YScGa2N4 [P4/mmm] by PBEsol → ρ_calc 5.953 g/cm3, ⟨d_NN⟩ 2.177 Å, cell length a 3.198 Å, unit-cell edge length c 8.983 Å, average nearest-neighbor distance at the 6-coordinate Ga site 2.256 Å
GaZr2 [I4/mcm, tetragonal] by MACE-MPA-0 (machine-learned potential) → frequency of the lowest Γ-point optical mode (negative values denote imaginary frequencies) 73.51 cm^-1
Heusler LiAg2In [Fm-3m], +2% uniaxial strain along [111] by WC → density of states within about 0.2 eV of the Fermi energy 0.281 states/eV per atom, Fermi-surface average of v_F 12.24 10⁵ m/s
Fe4NiCo3 [Im-3m, cubic] by PET-OMat-S (machine-learned potential) → volume 11 Å^3/atom
MnCr2O4 (manganese chromite) [Fd-3m, cubic] by PBEsol (remark: not the ground state) → ρ_calc 4.997 g/cm3, ⟨d_NN⟩ 1.997 Å, cell length a 8.399 Å, average nearest-neighbor distance at the 4-coordinate Mn site 2.011 Å; vs measured: density = 4.97 g/cm³ (cubic, 293 K), a = 8.437 Å (spinel)
CuAlO2 (copper aluminum oxide) [I-42d, tetragonal] by PBEsol → formation energy per atom -1.9 eV atom⁻¹
GaPd4Co [Pnma, orthorhombic] by PBE → cell length a 11.11 Å, cell parameter along the b axis 3.918 Å, unit-cell edge length c 8.076 Å
TiYO2S [P4/mmm, tetragonal], fixed PrTiO2S cell by PBE → ⟨d_NN⟩ 2.233 Å, average nearest-neighbor distance at the 12-coordinate Y site 3.014 Å
Nb2Pd3Se8 [Pbam, orthorhombic], -3.6% biaxial strain parallel to (010) by PBE → cell length a 10.83 Å, cell parameter along the b axis 15.91 Å, unit-cell edge length c 3.482 Å, ρ_calc 6.294 g/cm3, ⟨d_NN⟩ 2.491 Å, minimum first-shell coordination distance d_min of Se 2.464 Å
GeSnO3 [Pm-3m, cubic] by PBEsol → volume 13 Å^3/atom
GaInNAs [Pm, monoclinic] by PBE+D4 → density of states within about 0.2 eV of the Fermi energy 0.104 states/eV per atom
GeSi4C5 [P3m1] by PBEsol → formation energy per atom -0.1 eV atom⁻¹